Calculated properties

- V6WSi (No. 200): rev-vdW-DF2 N(E) within ~0.2 eV of EF 0.830 states/eV per atom
- C54 TiGe2 (No. 70), uniaxial strain ∥ [010]: +3%, transverse dimensions constant: optB88-vdW N(E) within ~0.2 eV of EF 0.387 states/eV per atom
- 1T-HfTe2 (No. 164), uniaxially strained by +1.6% along [11-20]: LDA N(E) within ~0.2 eV of EF 0.310 states/eV per atom, average Fermi velocity 5.424 10⁵ m/s, E_strain 1.441 meV per atom, uniaxial stress (tension positive) 1.185 GPa
- CaPdSn2 (Cmcm), at 2 GPa: r2SCAN N(E) within ~0.2 eV of EF 0.316 states/eV per atom
- Ti2WGa2 (No. 127): PBEsol N(E) within ~0.2 eV of EF 0.619 states/eV per atom
- Cd2SnSSe2 (No. 164): SCAN N(E) within ~0.2 eV of EF 0.072 states/eV per atom
- TaPt6Ga (No. 123): LAK N(E) within ~0.2 eV of EF 0.180 states/eV per atom
- Ta2Ti3 (No. 12): optB88-vdW N(E) within ~0.2 eV of EF 1.885 states/eV per atom
- Ba3BiAs4 (No. 71), uniaxial strain ∥ [001]: +2.25%, transverse dimensions constant: HSE06 (remark: doubtful) N(E) within ~0.2 eV of EF 0.207 states/eV per atom
- Cd3S2Te (No. 71): LDA N(E) within ~0.2 eV of EF 0.157 states/eV per atom
- LiYbCd (No. 187), uniaxially strained by -3% along [11-20]: r2SCAN N(E) within ~0.2 eV of EF 0.669 states/eV per atom, E_strain 2.822 meV per atom, uniaxial stress (tension positive) -1.006 GPa
- TaGeW2Si2 (No. 38), under 15 GPa pressure: HSEsol N(E) within ~0.2 eV of EF 0.426 states/eV per atom
- Hf2TaSe4Te2 (No. 12), +2.25% shear deformation between [010] and [001]: LDA N(E) within ~0.2 eV of EF 0.393 states/eV per atom
- Zr5S4 (No. 87), +1.5% equibiaxial strain in (001): LDA N(E) within ~0.2 eV of EF 0.752 states/eV per atom
- Ag3Bi2 (No. 12): r²SCAN+SOC N(E) within ~0.2 eV of EF 0.380 states/eV per atom
- PdNb2S6 (No. 12), uniaxially strained by -2% along [010]: r²SCAN+D3(BJ) N(E) within ~0.2 eV of EF 0.162 states/eV per atom, E_strain 4.166 meV per atom, uniaxial stress (tension positive) -3.453 GPa